ZnLi2SiS4 [Pmn2_1, no. 31] was studied in r2SCAN+rVV10, where its density equals 2.57 g/cm³, its energy above competing phases equals 10 meV/atom and its cohesive energy equals 3.92 eV/atom.
Within an estimate of Ce³⁺'s light (r2SCAN+U ΔSCF and a learned potential's force constants), J-phase Y4Si2O7N2 is found to have an estimated Stokes shift of Ce³⁺ of 0.25 eV and an estimated width of each of Ce³⁺'s two emission bands at 300 K of 206 meV.
zinc blende indium bismuthide was studied in r2SCAN+rVV10, where its bulk modulus equals 38 GPa.
Within r2SCAN+rVV10, HgCd3Te8 [R-3] is found to have a bulk modulus of 46 GPa.
Within r2SCAN+rVV10, the (0001) surface plane of PdTeS [P3m1, no. 156] is found to have a surface energy of 0.44 J/m².
Nb4Ag3O12 [Im-3, no. 204] was studied in r²SCAN, where its shear modulus equals 85 GPa and its Young's modulus equals 222 GPa.
Within r²SCAN, an interstitial H atom (H_i) in IST [P-3m1, no. 164] is found to have a binding energy of one added H atom of -0.75 eV, a volume that one added H atom takes up of 10.9 Å³ and a change of the cell's net moment with one H atom added of 0.00 μB.
Within r2SCAN+rVV10, Bi8W44Zr8Rb3 [P4/mmm, no. 123] (spin-paired calculation) is found to have a formation energy of -0.04 eV per atom.